Calculated properties

Formula	Case	Functional	Remark	Quadrupole coupling C_Q of ¹⁷O [MHz]
amorphous InGaZnO4	O atom (bonded to 2 In, 1 Ga and 1 Zn; 3.27 Å from the defect) at an O vacancy (charge +2; the missing O was bonded to 3 In and 1 Ga; nearest metals In at 2.1 Å, Ga at 2.3 Å, In at 2.5 Å, In at 3.0 Å and Ga at 3.3 Å)	HSE06 on r²SCAN geometries	such values missed their lab check; a learned potential made the glass; includes a lasting rearrangement of the glass	-1.39